compound, case, functional, remark, ground-state Bader charge of Cl [e], "net Bader charge of the core-ionized chlorine atom, core-hole charge included [e]", Bader electrons gained by the adsorbate upon core-hole creation (overestimates the charge transfer)
OH-terminated α-cristobalite SiO2(101) bearing 4.9 single Si–OH groups per square nanometer, "Cl atom (in C3H7ClSi; bonded to Si; accepting an H bond from O) of the adsorbed product of the step O-Si(nPr)Cl2* + H → O-Si(nPr)Cl* + HCl (earlier: Si(nPr)Cl3 binds at O-H and loses Cl as HCl), surface coverage 0.61 nm⁻²", r2SCAN on r2SCAN+rVV10 geometries, the product may have lower forms, -0.75, 0.01, 0.12